PBE gives tetragonal Co2Pd3Si10 in I4/mmm, tetragonal (in the Co2Ni3Si10 lattice) an electronic density of states near the Fermi level (within about 0.4 eV) of 0.166 states/eV per atom.
PBE predicts that monoclinic Co3NiSi8 in C2/m, monoclinic ((100)-plane biaxial strain: +1.5%) has an electronic density of states near the Fermi level (within about 0.4 eV) of 0.297 states/eV per atom, an E(ε) − E(0) of 6.050 meV/atom and a direction-averaged in-plane stress σ_ip (positive for tension) of 4.821 GPa.
PBEsol gives trigonal In6N5P in P3m1, trigonal an electronic density of states near the Fermi level (within about 0.4 eV) of 0.074 states/eV per atom.
LDA predicts that trigonal TaReS3Se in P3m1, trigonal has an electronic density of states near the Fermi level (within about 0.4 eV) of 0.648 states/eV per atom and a largest atomic spin magnetic moment of 0.000 Bohr magnetons.
PBE gives tetragonal CaMnSO2 in P4/mmm, tetragonal (at p = 2 GPa) an electronic density of states near the Fermi level (within about 0.4 eV) of 0.273 states/eV per atom and a largest atomic spin magnetic moment of 2.531 Bohr magnetons.
LDA predicts that monoclinic W3MoSe3Te5 in Pm, monoclinic (under uniaxial strain of -0.8% in the [010] direction) has an electronic density of states near the Fermi level (within about 0.4 eV) of 0.295 states/eV per atom.
PBEsol gives trigonal Ta3WC2 in P-3m1, trigonal (P-3m1 ordering, 25% unlike pairs) an electronic density of states near the Fermi level (within about 0.4 eV) of 0.308 states/eV per atom and a total energy with respect to the P3m1-ordered phase of -0.127 meV/atom.
PBE predicts that PtSi5C5Sn in P3m1 (+2.4% uniaxial strain along [1-100]) has an electronic density of states near the Fermi level (within about 0.4 eV) of 0.125 states/eV per atom.
PBEsol predicts that InGaSb2 in C222 (+4.5% shear strain between [010] and [100]) has an electronic density of states near the Fermi level (within about 0.4 eV) of 0.413 states/eV per atom, an E(ε) − E(0) of 3.318 meV/atom and a σ_shear of 0.939 GPa.
PW91 gives Ti3C2Si in P63/mmc an electronic density of states near the Fermi level (within about 0.4 eV) of 0.308 states/eV per atom.
LDA (VWN) predicts that cubic FeNi2O4 in Fd-3m, cubic ((001)-plane biaxial strain: -2.25%) (remark: doubtful) has an electronic density of states near the Fermi level (within about 0.4 eV) of 0.744 states/eV per atom.
LDA predicts that monoclinic Ge2BiSb3Se8 in Cm, monoclinic has an electronic density of states near the Fermi level (within about 0.4 eV) of 0.352 states/eV per atom.